| compound | case | method | remark | shortest edge of the pseudocubic cell [Å] | middle edge of the pseudocubic cell [Å] | longest edge of the pseudocubic cell [Å] |
|---|---|---|---|---|---|---|
| antipolar orthorhombic (Pbca) ZrO2 with Y on 12.5% of the cation sites, Ge on 6.25% of the cation sites and compensating vacancies on 3.12% of the O sites | stress-free, one quasi-random Zr26Y4Ge2O62 cell | r2SCAN+rVV10 | not checked against measurements | 5.087 | 5.115 | 5.249 |
| N-doped tetragonal (P42/nmc) Hf0.5Zr0.5O2 with N on 3.12% of anion sites and charge-compensating O vacancies on 1.56% of O sites | clamped to the polar phase's (111) plane at 0% biaxial strain, in its own lowest orientation, one quasi-random Hf16Zr16O61N2 cell | r2SCAN+rVV10 | not checked against measurements | 5.072 | 5.083 | 5.170 |
| Si+Sn co-substituted HfO2 with the tetragonal P42/nmc structure (cation-site fractions: 6.25% Si, 6.25% Sn) | stress-free, one quasi-random Hf28Si2Sn2O64 cell | PBEsol | not checked against measurements; the tetragonal cell is distorted, and is tetragonal only on average | 5.030 | 5.064 | 5.241 |
| antipolar orthorhombic (Pbca) ZrO2 with Se on 3.12% of the anion sites | stress-free, Zr32O62Se2 cell | r2SCAN+rVV10 | not checked against measurements | 5.079 | 5.114 | 5.305 |
| Ba-doped antipolar orthorhombic Pbca Hf0.5Zr0.5O2 with 3.12% Ba on the cation sites and 1.56% charge-compensating O vacancies on the O sites | clamped to the polar phase's (001) plane at +2% biaxial strain, in its own lowest orientation, one quasi-random Zr16Hf15BaO63 cell | r2SCAN | not checked against measurements | 4.966 | 5.156 | 5.394 |
| non-polar Pbcn phase of Hf0.5Zr0.5O2 with 6.25% of the cations replaced by Al and 6.25% by Ta | clamped to the polar phase's (001) plane at 0% biaxial strain, in its own lowest orientation, one quasi-random Hf14Zr14Al2Ta2O64 cell | r2SCAN+rVV10 | not checked against measurements | 4.998 | 5.252 | 5.549 |
| antipolar orthorhombic (Pbca) ZrO2 co-doped with 6.25 cat.% Sr and 6.25 cat.% Mo | stress-free, one quasi-random Zr28Sr2Mo2O64 cell | r2SCAN | not checked against measurements | 5.075 | 5.128 | 5.277 |
| Ba+Ta co-substituted HfO2 with the tetragonal P42/nmc structure (cation-site fractions: 3.12% Ba, 6.25% Ta) | stress-free, one quasi-random Hf29Ta2BaO64 cell | HSE06 | not checked against measurements; the tetragonal cell is distorted, and is tetragonal only on average | 5.104 | 5.105 | 5.176 |
| non-polar Pbcn phase of HfO2 with 9.38% of the cations replaced by Ga and 9.38% by V | stress-free, one quasi-random Hf26Ga3V3O64 cell | r2SCAN+rVV10 | not checked against measurements | 4.841 | 5.117 | 5.658 |
| tetragonal (P42/nmc) Hf0.5Zr0.5O2 with Eu on 12.5% of the cation sites and compensating vacancies on 3.12% of the O sites | stress-free, one quasi-random Hf14Zr14Eu4O62 cell | r2SCAN+rVV10 | not checked against measurements; the tetragonal cell is distorted, and is tetragonal only on average; nearer to cubic than to tetragonal | 5.128 | 5.142 | 5.144 |
| N-doped Pca2₁ HfO2 with N substituting on 3.12% of the anion sublattice and compensating O vacancies on 1.56% of O sites | clamped to the polar phase's (001) plane at -2% biaxial strain, in its own lowest orientation, Hf32O61N2 cell | PBEsol | not checked against measurements | 4.919 | 5.120 | 5.248 |
| antipolar orthorhombic (Pbca) HfO2 with Gd on 6.25% of the cation sites and compensating vacancies on 1.56% of the O sites | clamped to the polar phase's (111) plane at -3% biaxial strain, in its own lowest orientation, one quasi-random Hf30Gd2O63 cell | PBEsol | not checked against measurements | 4.978 | 5.024 | 5.166 |
| non-polar Pbcn phase of HfO2 with 6.25% of the cations replaced by Sc and 6.25% by V | stress-free, one quasi-random Hf28Sc2V2O64 cell | PBEsol | not checked against measurements | 4.877 | 5.166 | 5.697 |
| t-phase ZrO2 (P42/nmc) doped with 6.25% Sc (cation-site basis) and 3.12% Cl (anion-site basis) | stress-free, one quasi-random Zr30Sc2O62Cl2 cell | r2SCAN | not checked against measurements; the tetragonal cell is distorted, and is tetragonal only on average | 5.131 | 5.144 | 5.305 |
| antipolar orthorhombic (Pbca) Hf0.5Zr0.5O2 with Zn on 6.25% of the cation sites and W on 6.25% of the cation sites | stress-free, one quasi-random Hf14Zr14Zn2W2O64 cell | LDA | not checked against measurements | 4.948 | 5.005 | 5.172 |
| P42/nmc tetragonal Hf0.25Zr0.75O2, Sr on 6.25% of cation sites, compensating O vacancies on 3.12% of O sites | stress-free, one quasi-random Zr23Hf7Sr2O62 cell | r2SCAN+rVV10 | not checked against measurements; the tetragonal cell is distorted, and is tetragonal only on average; nearer to cubic than to tetragonal | 5.125 | 5.133 | 5.152 |
| Mg-doped antipolar orthorhombic Pbca ZrO2 with 6.25% Mg on the cation sites and 3.12% charge-compensating O vacancies on the O sites | clamped to the polar phase's (111) plane at -2% biaxial strain, in its own lowest orientation, one quasi-random Zr30Mg2O62 cell | PBEsol | not checked against measurements | 5.015 | 5.076 | 5.181 |
| antipolar orthorhombic (Pbca) ZrO2 with Eu on 12.5% of the cation sites and compensating vacancies on 3.12% of the O sites | stress-free, one quasi-random Zr28Eu4O62 cell | r2SCAN | not checked against measurements | 5.121 | 5.172 | 5.267 |
| Mg+Ta co-substituted Hf0.5Zr0.5O2 with the tetragonal P42/nmc structure (cation-site fractions: 6.25% Mg, 12.5% Ta) | stress-free, one quasi-random Hf13Zr13Ta4Mg2O64 cell | HSE06 | not checked against measurements; the tetragonal cell is distorted, and is tetragonal only on average | 5.043 | 5.062 | 5.200 |
| non-polar Pbcn phase of HfO2 with 3.12% of the cations replaced by La and 3.12% by P | stress-free, one quasi-random Hf30LaPO64 cell | r2SCAN+rVV10 | not checked against measurements | 4.955 | 5.187 | 5.671 |
| non-polar orthorhombic (Pbcn) HfO2 with N on 3.12% of the anion sites and H on 3.12% of the anion sites | stress-free, Hf32O60N2H2 cell | PBEsol | not checked against measurements | 4.917 | 5.200 | 5.705 |
| antipolar orthorhombic (Pbca) HfO2 with La on 6.25% of the cation sites and compensating vacancies on 1.56% of the O sites | clamped to the polar phase's (111) plane at +3% biaxial strain, in its own lowest orientation, one quasi-random Hf30La2O63 cell | r2SCAN+rVV10 | not checked against measurements | 5.115 | 5.132 | 5.306 |
| o-HfO2 (Pca2₁, polar) | clamped to the polar phase's (101) plane at +3% biaxial strain, in its own lowest orientation | LDA | not checked against measurements | 5.013 | 5.127 | 5.196 |
| Mg-doped polar orthorhombic Hf0.5Zr0.5O2 (Pca2₁) with Mg on 3.12% of cation sites and charge-compensating vacancies on 1.56% of O sites | clamped to the polar phase's (001) plane at +1% biaxial strain, in its own lowest orientation, one quasi-random Zr16Hf15MgO63 cell | r2SCAN+rVV10 | not checked against measurements | 5.015 | 5.088 | 5.294 |
| orthorhombic antipolar polymorph of Hf0.5Zr0.5O2 with Pbca symmetry | clamped to the polar phase's (101) plane at 0% biaxial strain, in its own lowest orientation, one quasi-random Hf16Zr16O64 cell | PBEsol | not checked against measurements | 5.034 | 5.055 | 5.227 |
| antipolar orthorhombic (Pbca) ZrO2 with La on 12.5% of the cation sites and compensating vacancies on 3.12% of the O sites | clamped to the polar phase's (111) plane at 0% biaxial strain, in its own lowest orientation, one quasi-random Zr28La4O62 cell | r2SCAN | not checked against measurements | 5.153 | 5.194 | 5.278 |
| antipolar orthorhombic (Pbca) Hf0.5Zr0.5O2 co-doped with 3.12 cat.% Zn and 3.12 cat.% W | stress-free, one quasi-random Hf15Zr15ZnWO64 cell | r2SCAN | not checked against measurements | 5.019 | 5.076 | 5.237 |
| Mg+Nb co-substituted HfO2 with the tetragonal P42/nmc structure (cation-site fractions: 6.25% Mg, 12.5% Nb) | stress-free, one quasi-random Hf26Nb4Mg2O64 cell | r2SCAN | not checked against measurements; the tetragonal cell is distorted, and is tetragonal only on average | 5.037 | 5.060 | 5.207 |
| P42/nmc tetragonal Hf0.25Zr0.75O2, Ga on 6.25% of cation sites, compensating O vacancies on 1.56% of O sites | stress-free, one quasi-random Zr23Hf7Ga2O63 cell | r2SCAN+rVV10 | not checked against measurements | 5.062 | 5.063 | 5.186 |
| m-phase Hf0.5Zr0.5O2 (P21/c) containing lanthanum at 9.38% and phosphorus at 9.38% of all cations | stress-free, one quasi-random Hf13Zr13La3P3O64 cell | r2SCAN | not checked against measurements | 5.178 | 5.183 | 5.471 |
| P42/nmc tetragonal HfO2, Lu on 6.25% of cation sites, compensating O vacancies on 1.56% of O sites | clamped to the polar phase's (111) plane at 0% biaxial strain, in its own lowest orientation, one quasi-random Hf30Lu2O63 cell | r2SCAN | not checked against measurements | 5.081 | 5.087 | 5.191 |
| polar orthorhombic (Pca21) HfO2 with La on 6.25% of the cation sites and Nb on 6.25% of the cation sites | clamped to the polar phase's (001) plane at +2% biaxial strain, in its own lowest orientation, one quasi-random Hf28La2Nb2O64 cell | r2SCAN | not checked against measurements | 5.019 | 5.172 | 5.382 |